| crystal | symmetry | system | functional | remark | result |
|---|---|---|---|---|---|
| Ag5Al intermetallic | P4/mmm | - | r²SCAN+SOC | - | electronic DOS in a window of about ±0.2 eV centered on the Fermi energy 0.274 states/eV per atom |
| TiCu3 intermetallic | Pm-3m | at the lattice parameters of TiPd3 | LDA | - | net spin moment 0.22 μB/atom |
| Mo3Ru intermetallic | Immm | - | PBEsol | - | average volume per atom 14.9 Å³ per atom |
| cobalt nickel phosphide CoNiP | P4/nmm | - | WC | doubtful: the average over energy may be far from the value at the Fermi level itself, and can even change the other way | electronic DOS in a window of about ±0.4 eV centered on the Fermi energy 0.363 states/eV per atom |
| MoTi2Al | Fm-3m | - | PET-OMat-S (machine-learned potential) | without LO-TO splitting | maximum zone-center phonon frequency (no LO-TO splitting) 330 cm^-1 |
| HfZr3Cu2 intermetallic | P4mm | - | r²SCAN+D3(BJ)-ATM | - | average volume per atom 18.9 Å³ per atom |
| AlLaAg2 intermetallic | R-3m | - | r2SCAN | - | average volume per atom 22.9 Å³ per atom |
| In2CuAu intermetallic | Amm2 | - | PET-MAD-S 1.6 (machine-learned potential) | doubtful: it relaxed to a cell whose proportions differ from the given one's by over 8% | ΔE_f -0.06 eV per atom |
| B2PSb | R3m | +1% axial strain in the [0001] direction | TASK | - | calculated minimum direct energy gap 1.323 eV |
| delta-TiN | - | - | LDA | - | electronic DOS in a window of about ±0.4 eV centered on the Fermi energy 0.398 states/eV per atom |
| barium tin fluoride BaSnF6 | Fm-3m | biaxial ε_∥ = +1.6%, (001) plane | PBEsol | - | min. optical phonon freq. at Γ (imag. as negative) 37.08 cm^-1; mean electronic dielectric constant ε_∞ 1.870; long-wavelength refractive index n_∞ averaged over polarisation directions 1.367; optical birefringence (extraordinary minus ordinary) 0.004 |
| In4N3As | Pm | - | PET-OMat-S (machine-learned potential) | without LO-TO splitting | maximum zone-center phonon frequency (no LO-TO splitting) 496 cm^-1 |